DFT results

Task: estimate the HSE06+D3 result for a sheet of Hf₃S₄Se₄Ti in Pm, no. 6 (2L).
Answer: average distance from each atom to its closest neighbor 2.531 Å, vertical height h between the lowest and highest atoms 9.536 Å and mean interlayer distance 6.230 Å

Q: What does r2SCAN give for the (100) surface of Hf4ZrC2N3 in C2/m (18.6 Å film)?
A: The average distance from each atom to its closest neighbor is 2.200 Å, the distance between the top and bottom atomic planes of the slab is 17.43 Å and the separation of the closest pair of atoms is 2.017 Å.

Q: What does r2SCAN give for the (100) facet of Ru₅Ta₂V in Pbam, no. 55 (slab thickness = 5.3 Å)?
A: The average distance from each atom to its closest neighbor is 2.445 Å, the distance between the top and bottom atomic planes of the slab is 4.035 Å and the separation of the closest pair of atoms is 2.378 Å.

Q: What does r2SCAN give for the (100) facet of InMg₂SnSr in I4mm, no. 107 (slab thickness = 9.3 Å)?
A: The average distance from each atom to its closest neighbor is 2.991 Å, the distance between the top and bottom atomic planes of the slab is 7.091 Å and the separation of the closest pair of atoms is 2.775 Å.